DFT results

HfNbTi2O8 (P1, no. 1), neutral titanium monovacancy (site 2 of 2), 36-atom host supercell; DFT (PBEsol) (remark: doubtful); average DOS within approximately ±0.4 eV of the Fermi level: 0.180 states/eV per atom
rutile HfO2 (P42/mnm), (001) surface, 6.4 Å film; revPBE; E_vac − E_VBM: 6.2 eV
TiSn2S6 (C2/m, no. 12), free-standing 2D crystal, 1-layer slab; DFT (PBEsol); E_vac − E_VBM: 6.4 eV
Ga3AlP3As (R3m), (11-20) surface, 9.7 Å film; PET-OMAD-S (machine-learned potential); specific surface energy: 0.8 J m⁻²